formula & symmetry & system & theory & remark & result \\
\hline
beta-Si3N4 & P63/m & interstitial Pt, charge -2, atom: Pt with 5 Si at 2.47 to 3.10 Å and 9 N at 2.65 to 2.97 Å, part of the defect & HSE06 ΔSCF on r2SCAN geometries & such values missed their lab check, which had only other elements & Pt 4f core-level binding energy shift relative to substitutional Pt on the Si site in charge state 0 -5.81 eV \\
the gas-phase reaction SnH3F → SnH2F + H & - & - & a collision-limit estimate on PBE0-D3(BJ) & not checked against measurements & log10 of an upper bound on the high-pressure rate constant in s⁻¹ at 200 °C -16.2; log10 of an upper bound on the high-pressure rate constant in s⁻¹ at 300 °C -10.4; log10 of an upper bound on the high-pressure rate constant in s⁻¹ at 400 °C -6.3 \\